Q: What does DFT (PBEsol) give for a neutral Ta-on-Al antisite defect (Ta_{Al}) (next to 6 Al and 6 Ta) in trigonal Al2C2Ta3Zr (space group P3m1) (32 atoms per supercell) (remark: doubtful: the average over energy may be far from the value at the Fermi level itself, and can even change the other way)?
A: The density of states within about 0.4 eV of the Fermi level is 0.368 states/eV per atom.

Q: What does HSEsol give for a neutral Bi vacancy defect (Vac_{Bi}) in orthorhombic AsBiSr (space group Cmcm) (30 atoms per supercell) (remark: doubtful: the cells may differ in a second way, such as a distortion that only some of them made, so their differences needn't come from the stated change)?
A: The density of states within about 0.4 eV of the Fermi level is 0.320 states/eV per atom.

Q: What does PET-OMat-S (machine-learned potential) give for a neutral Rh vacancy in Rh2Pt3 (space group I4/mmm) (45-atom cell, Rh-rich)?
A: The formation energy is 1.0 eV.

Q: What does r2SCAN+D3(BJ)-ATM give for tetragonal Ag4Pd5Zn (space group P4/mmm)?
A: The density of states within about 0.2 eV of the Fermi level is 0.335 states/eV per atom.

Task: estimate the PET-MAD-S 1.6 (machine-learned potential) result for orthorhombic Ca4GeNb4Sn3 (space group Amm2).
Answer: shear modulus (Hill average) 37.39 GPa, Young's modulus (Hill average) 94.24 GPa, highest zone-centre vibration of the computed cell 234.5 cm⁻¹, energy of mixing from CaNbGe and CaNbSn in the I4/mmm structure 11.45 meV/atom, Poisson's ratio (Hill average) 0.260 and longitudinal speed of sound in a polycrystal 4.593 km/s

Task: estimate the rVV10 result for monoclinic Ge2Sb3ScTe8 (space group Cm).
Answer: formation energy -0.1 eV/atom

Task: estimate the DFT (r2SCAN) result for Ta incorporated on the Al sublattice (Ta_{Al}) in AlNTi2 MAX phase (substitution level 1/8).
Answer: density of states within about 0.4 eV of the Fermi level 0.486 states/eV per atom

Q: What does DFT (r2SCAN) give for a neutral Te-on-Cd antisite defect (Te_{Cd}) in rhombohedral CdHg3Se3Te (space group R3m) (relative to the pure elements, supercell of 32 atoms)?
A: The formation energy is 2.7 eV.